First-principles data

We ran HSE06@PBE on ordered Ga$_{0.875}$Al$_{0.125}$P (space group No. 156) and found that its computed band gap is 2.13 eV.
When RuPb2TaO6 (space group Fm-3m) is calculated with SevenNet-l3i5 (machine-learned potential), the VRH shear modulus G is 70.33 GPa, the E$_{Hill}$ is 186.3 GPa, the elastic tensor component C$_{11}$ is 323.1 GPa, the elastic tensor component C$_{12}$ is 104.3 GPa and the elastic tensor component C$_{44}$ is 51.91 GPa.
When As$_{2}$Sb$_{2}$SeTe$_{5}$ (space group No. 6) ((001)-plane biaxial strain: +1%) is calculated with PBE+D3(BJ), the length of lattice vector a is 7.193 Å, the unit-cell parameter b is 4.159 Å, the unit-cell parameter c is 9.859 Å, the D$_{calc}$ is 6.433 g/cc, the mean NN distance is 2.852 Å and the shortest bond length from As to its first coordination sphere is 2.570 Å.
We ran PBEsol on MnFeCo (space group No. 107) (under uniaxial strain of -2% in the [110] direction) (remark: doubtful) and found that its DOS within ~0.2 eV of E$_{F}$ is 1.376 states/eV per atom, its Fermi-surface average of v$_{F}$ is 2.780 10⁵ m/s, its spin polarization ratio near the Fermi energy is -22.66 %, its highest spin magnetic moment among all atomic sites is 1.451 Bohr magnetons, its ΔE vs. the undeformed cell is 2.777 meV/atom and its uniaxial stress (tension positive) is -4.497 GPa.